{"compound": "amorphous InGaZnO₄ (a-InGaZnO₄)", "system": "O atom (neighbours Ga at 1.84 Å (which has 4 O), Zn at 2.06 Å (5 O), In at 2.10 Å (5 O); 3.33 Å from the defect) at an O vacancy (charge +1; the missing O was bonded to 3 In and 1 Zn; nearest metals Zn at 1.8 Å, In at 2.2 Å, In at 2.4 Å, In at 2.5 Å and Zn at 3.0 Å)", "method": "LAK on r2SCAN geometries", "remark": "a learned potential made the glass; this form is never the stable one in HSE06", "net s spin on the atom (in its PAW sphere) [electrons]": 0.004, "net p spin on the atom (in its PAW sphere) [electrons]": 0.051}
{"compound": "amorphous Ga₂O₃ (a-Ga₂O₃)", "system": "Ga atom (neighbours O at 1.91, 1.91, 1.91 and 1.92 Å; nearest metal Ga at 2.90 Å; 1.66 Å from the defect) at an O vacancy (charge +1; the missing O was bonded to 3 Ga; nearest metals Ga at 1.7 Å, Ga at 2.0 Å, Ga at 2.3 Å, Ga at 3.3 Å and Ga at 3.3 Å)", "method": "HSE06 on r2SCAN geometries", "remark": "a learned potential made the glass; this form is never the stable one in HSE06", "net s spin on the atom (in its PAW sphere) [electrons]": 0.034, "net p spin on the atom (in its PAW sphere) [electrons]": 0.047, "net d spin on the atom (in its PAW sphere) [electrons]": 0.018}
{"compound": "Ga-Zn-O in the amorphous phase (Ga:Zn at. ratio 1:1)", "system": "O atom (neighbours Ga at 1.86 Å (which has 4 O), Ga at 1.91 Å (4 O), Zn at 1.97 Å (3 O); 2.43 Å from the defect) at an O vacancy (charge +1; the missing O was bonded to 1 Ga and 3 Zn; nearest metals Zn at 1.9 Å, Zn at 1.9 Å, Ga at 2.0 Å, Zn at 2.1 Å and Zn at 3.7 Å)", "method": "LAK on r2SCAN geometries", "remark": "a learned potential made the glass; this form is never the stable one in HSE06", "net s spin on the atom (in its PAW sphere) [electrons]": 0.009, "net p spin on the atom (in its PAW sphere) [electrons]": 0.048}
{"compound": "amorphous indium gallium zinc oxide with an atomic ratio of In:Ga:Zn = 1:1:2", "system": "In atom (neighbours O at 2.11, 2.11, 2.11 and 2.17 Å; nearest metal Zn at 3.07 Å; 2.05 Å from the defect) with the most spin in its sphere at an O vacancy (charge +1; the missing O was bonded to 1 In, 1 Ga and 2 Zn; nearest metals Zn at 1.8 Å, In at 2.0 Å, Zn at 2.3 Å, Ga at 2.5 Å and Zn at 3.2 Å)", "method": "LAK on r2SCAN geometries", "remark": "a learned potential made the glass; it may ionize in a larger cell; this form is never the stable one in HSE06", "net s spin on the atom (in its PAW sphere) [electrons]": 0.078, "net p spin on the atom (in its PAW sphere) [electrons]": 0.044, "net d spin on the atom (in its PAW sphere) [electrons]": 0.008}
{"compound": "amorphous indium gallium zinc oxide with an atomic ratio of In:Ga:Zn = 1:1:4", "system": "O atom (neighbours Ga at 1.84 Å (which has 4 O), Zn at 1.93 Å (4 O), In at 2.14 Å (5 O); H at 2.13 Å; 2.13 Å from the defect) at an O vacancy holding two H (charge +1; as two H on metals; the missing O was bonded to 2 In and 2 Zn; nearest metals Zn at 2.0 Å, In at 2.0 Å, Zn at 2.2 Å, In at 2.9 Å and Ga at 3.0 Å)", "method": "DFT-r2SCAN", "remark": "a learned potential made the glass; the structure isn't a minimum in HSE06; this form is never the stable one in HSE06", "net s spin on the atom (in its PAW sphere) [electrons]": 0.005, "net p spin on the atom (in its PAW sphere) [electrons]": 0.108}
{"compound": "amorphous indium gallium zinc oxide with an atomic ratio of In:Ga:Zn = 1:2:1", "system": "O atom (neighbours Ga at 1.85 Å (which has 3 O), In at 2.16 Å (4 O), In at 2.22 Å (5 O); 3.43 Å from the defect) at an O vacancy (charge +1; the missing O was bonded to 2 Ga and 1 Zn; nearest metals Zn at 1.8 Å, Ga at 1.8 Å, Ga at 2.9 Å, Ga at 3.2 Å and Ga at 3.2 Å)", "method": "LAK on r2SCAN geometries", "remark": "a learned potential made the glass; this form is never the stable one in HSE06", "net s spin on the atom (in its PAW sphere) [electrons]": 0.004, "net p spin on the atom (in its PAW sphere) [electrons]": 0.057}
{"compound": "In-Zn-O in the amorphous phase (In:Zn at. ratio 1:2)", "system": "In atom (neighbours O at 2.07, 2.07, 2.09 and 2.14 Å; nearest metal Zn at 3.12 Å; 2.29 Å from the defect) at an O vacancy (charge +1; the missing O was bonded to 2 In and 1 Zn; nearest metals Zn at 1.7 Å, In at 1.8 Å, In at 2.3 Å, In at 3.3 Å and Zn at 3.6 Å)", "method": "LAK on r2SCAN geometries", "remark": "a learned potential made the glass; this form is never the stable one in HSE06", "net s spin on the atom (in its PAW sphere) [electrons]": 0.000, "net p spin on the atom (in its PAW sphere) [electrons]": -0.001, "net d spin on the atom (in its PAW sphere) [electrons]": 0.002}
{"compound": "Ga-Zn-O in the amorphous phase (Ga:Zn at. ratio 2:1)", "system": "Ga atom (neighbours O at 1.86, 1.86, 1.89 and 1.94 Å; nearest metal Ga at 3.09 Å; 4.28 Å from the defect) at an O vacancy (charge +1; the missing O was bonded to 2 Ga and 2 Zn; nearest metals Ga at 1.8 Å, Ga at 2.0 Å, Zn at 2.5 Å, Zn at 2.5 Å and Zn at 2.8 Å)", "method": "LAK on r2SCAN geometries", "remark": "a learned potential made the glass; this form is never the stable one in HSE06", "net s spin on the atom (in its PAW sphere) [electrons]": 0.020, "net p spin on the atom (in its PAW sphere) [electrons]": 0.012, "net d spin on the atom (in its PAW sphere) [electrons]": 0.001}
{"compound": "In-Ga-O in the amorphous phase (In:Ga at. ratio 1:1)", "system": "Ga atom (neighbours O at 1.87, 1.88 and 1.91 Å; nearest metal Ga at 3.19 Å; 1.82 Å from the defect) with the most spin in its sphere at an O vacancy (charge +1; the missing O was bonded to 3 In and 1 Ga; nearest metals Ga at 1.8 Å, In at 2.3 Å, In at 2.6 Å, In at 2.7 Å and Ga at 3.6 Å)", "method": "LAK on r2SCAN geometries", "remark": "a learned potential made the glass; this form is never the stable one in HSE06", "net s spin on the atom (in its PAW sphere) [electrons]": 0.124, "net p spin on the atom (in its PAW sphere) [electrons]": 0.098, "net d spin on the atom (in its PAW sphere) [electrons]": 0.006}
{"compound": "amorphous In-Ga-Zn oxide (In:Ga:Zn = 5:1:6)", "system": "Zn atom (neighbours O at 1.87, 1.88 and 1.92 Å; nearest metal Zn at 3.03 Å; 2.02 Å from the defect) at an O vacancy (charge +1; the missing O was bonded to 1 In, 1 Ga and 2 Zn; nearest metals Ga at 1.7 Å, Zn at 1.8 Å, Zn at 2.0 Å, In at 2.6 Å and Zn at 3.3 Å)", "method": "DFT-r2SCAN", "remark": "a learned potential made the glass; this form is never the stable one in HSE06", "net s spin on the atom (in its PAW sphere) [electrons]": 0.003, "net p spin on the atom (in its PAW sphere) [electrons]": 0.012, "net d spin on the atom (in its PAW sphere) [electrons]": 0.011}
{"compound": "amorphous In-Ga-Zn oxide (In:Ga:Zn = 2:3:1)", "system": "In atom (neighbours O at 2.09, 2.16, 2.23, 2.25, 2.26 and 2.28 Å; nearest metal Ga at 3.09 Å; 4.36 Å from the defect) at an O vacancy (charge +1; the missing O was bonded to 1 In and 2 Ga; nearest metals Ga at 1.9 Å, In at 2.6 Å, Ga at 2.8 Å, In at 3.2 Å and Ga at 3.5 Å)", "method": "LAK on r2SCAN geometries", "remark": "a learned potential made the glass; it may ionize in a larger cell; this form is never the stable one in HSE06", "net s spin on the atom (in its PAW sphere) [electrons]": 0.005, "net p spin on the atom (in its PAW sphere) [electrons]": 0.000, "net d spin on the atom (in its PAW sphere) [electrons]": 0.000}
{"compound": "amorphous indium gallium zinc oxide with an atomic ratio of In:Ga:Zn = 1:4:1", "system": "Ga atom (neighbours O at 1.86, 1.92, 1.95, 1.99 and 2.02 Å; nearest metal Ga at 2.83 Å; 2.03 Å from the defect) at an O vacancy (charge +1; the missing O was bonded to 3 Ga; nearest metals Ga at 1.7 Å, Ga at 2.0 Å, Ga at 2.1 Å, Ga at 2.8 Å and Ga at 3.4 Å)", "method": "DFT-r2SCAN", "remark": "a learned potential made the glass; this form is never the stable one in HSE06", "net s spin on the atom (in its PAW sphere) [electrons]": 0.004, "net p spin on the atom (in its PAW sphere) [electrons]": 0.007, "net d spin on the atom (in its PAW sphere) [electrons]": 0.006}